Simulation summary

TaN₂F₄ (P1̄, #2), ε_[001] = +1.5%, uniaxial / rVV10 / distance from N to its farthest first-shell neighbor 1.104 Å / strain averaged over the two transverse directions -0.173 %
SrPdP (I4₁md, #109), ε_[100] = -1%, uniaxial / HSE06 (remark: without LO-TO splitting) / highest-frequency Γ mode without LO–TO splitting 301 cm^-1
MnAu₅ (P6̄2m, #189), [0001], [11̄00] shear strain component = +6.75% / PET-OMat-S (machine-learned potential) / lowest Γ-point phonon frequency excluding acoustic modes (imaginary reported as negative) 43.24 cm^-1
Ta₄W (R3̄m, #166), ε_[112̄0] = -3%, uniaxial / AM05 / density of states N(E) averaged over approximately E_F ± 0.2 eV 1.067 states/eV per atom
ZnWO4 (P2/c) / DSH / calculated band gap 5.41 eV
delta-Ni₂Al₃ (P3̄m1, #164) / EAM (force field) / frequency of the highest optical mode at Γ in the computed cell 316.2 cm^-1
Ca₂LaInO (P4/mmm, #123) / MACE-MPA-0 (machine-learned potential) / frequency of the highest optical mode at Γ in the computed cell 261.1 cm^-1
TiPtS₂Se₂ (P3m1, #156), ε_[11̄00] = -3%, uniaxial / HSE06+D3(BJ) / E_strained − E_unstrained 7.649 meV per atom / longitudinal stress in uniaxial tension (+) or compression (−) -4.234 GPa
LaLuIr4B4N2 (Cmmm) / HSE06 / bulk modulus B_0 255 GPa
FeCo₂Zn (Fm3̄m, #225) / PET-OMat-S (machine-learned potential) / average volume per atom 11.5 A^3/atom
FrKCl₂ (R3̄m, #166) / r²SCAN+D3(BJ) / average volume per atom 36.9 A^3/atom
manganese gallium nitride (P4/mmm, #123) / PBEsol+SOC (remark: not the ground state) / density of states N(E) averaged over approximately E_F ± 0.4 eV 0.933 states/eV per atom / largest single-site spin moment (m_max) 1.698 Bohr magnetons / maximum absolute local orbital moment 0.027 Bohr magnetons; vs lab value: Mn3GaN (cubic, Pm-3m): ordered moment = 2.34 μB (for Mn, 4.2 K)
InGaY₂N₄ (R3m, #160), +3.6% uniaxial deformation along [112̄0], cell otherwise fixed / r2SCAN (remark: without LO-TO splitting) / highest-frequency Γ mode without LO–TO splitting 641 cm^-1
NaLi2Se9 (Imm2) / MS1 / density of states N(E) averaged over approximately E_F ± 0.4 eV 0.278 states/eV per atom
Cs4Cu3Ag (Pmm2) / HISS / average volume per atom 43.6 A^3/atom
In₄GaPAs₄ (Imm2, #44) / optPBE-vdW / E_f -0.23 eV atom⁻¹
V₂HfWS₈ (Pmm2, #25), with the lattice vectors of V₂TiWS₈ / r²SCAN+D3(BJ) / lowest Γ-point phonon frequency excluding acoustic modes (imaginary reported as negative) 26.70 cm^-1
Pb₂SnBr₆ (R3̄m, #166), at a pressure of 4 GPa / rVV10 (remark: without LO-TO splitting) / highest-frequency Γ mode without LO–TO splitting 177 cm^-1
HfZr₂S₃Se₃ (P3m1, #156) / GW (G0W0@PBEsol) / calculated band gap 1.40 eV
B6P2AsSb3 (P3m1) / HSE06 / average electron effective mass 0.37 m_0
Pt₇Sn (Fm3̄m, #225) / HSE12s / average volume per atom 15.6 A^3/atom
V₂Te (I4/mmm, #139) / PET-OMat-S (machine-learned potential) (remark: without LO-TO splitting) / highest-frequency Γ mode without LO–TO splitting 218 cm^-1
AgCuHgSiTe₄ (I4̄, #82) / PBEsol / lowest Γ-point phonon frequency excluding acoustic modes (imaginary reported as negative) 28.16 cm^-1
Mg₆InSn (P4/mmm, #123) / HSE03 / density of states N(E) averaged over approximately E_F ± 0.2 eV 0.299 states/eV per atom
MgZnSSe (R3m, #160), ε_biax = +3% in the (101̄0) plane, all other strains zero / r2SCAN / lowest Γ-point phonon frequency excluding acoustic modes (imaginary reported as negative) 44.30 cm^-1 / orientationally averaged electronic relative permittivity ε_r,∞ 4.934 / orientationally averaged refractive index in the long-wavelength limit 2.221
V₄GaGeC₂ (P6̄m2, #187) / r²SCAN+SOC / E_f -0.59 eV atom⁻¹
SrIn₄ (I4/mmm, #139) / PET-MAD-S 1.6 (machine-learned potential) / average volume per atom 29.0 A^3/atom
MnCuAl (P4/nmm, #129) / r2SCAN / E_f -0.09 eV atom⁻¹
InSnSe₃ (P3̄1m, #162) / r²SCAN+D3(BJ) (remark: without LO-TO splitting) / highest-frequency Γ mode without LO–TO splitting 239 cm^-1
VFeRhPt (Pmmm, #47), ε_[001] = -0.5%, uniaxial / r²SCAN+rVV10 (remark: doubtful) / net spin moment 0.42 μ_B/atom
Pt₄Pd₃Si (I4/mmm, #139) / r²SCAN+D3(BJ)-ATM+SOC / E_f -0.22 eV atom⁻¹
orthorhombic VIr, ε_[010] = +1.2%, uniaxial / r2SCAN / distance from Ir to its farthest first-shell neighbor 2.959 Å / strain averaged over the two transverse directions -0.383 %